Computed values

[RPBE] intergranular diffusion of Zr along the Σ5 (210)[001] symmetrical tilt boundary in fcc Al (remark: the same calculation in r2SCAN missed its lab check): activation energy for migration of the Zr–vacancy pair on Al sites along [001] = 0.90 eV, activation energy for migration of the Zr–vacancy pair on Al sites along [1-20] = 1.13 eV, Zr interstitial/interstitialcy migration energy, [001] direction = 1.11 eV